compound	case	theory	remark	specific resistance added to the clean boundary's [fΩ m²]	specific resistance [fΩ m²]	mean electron reflection probability [%]	Landauer conductance per area [×10¹⁵ S/m²]
tin on the Ni sublattice at the Σ3 (112)[11̄0] symmetric tilt grain boundary in NiAl with the CsCl structure	1.24 solute atoms per nm²	PBEsol + Landauer transport	the same calculation in r2SCAN missed its lab check on pure metals' clean boundaries; may not be converged	0.058	0.339	26.2	0.7748
(110) twin boundary in MnP-type NiSi with interstitial hydrogen	1.47 solute atoms per nm²	PBEsol + Landauer transport	the same calculation in r2SCAN missed its lab check on pure metals' clean boundaries	0.010	1.16	41.6	0.3602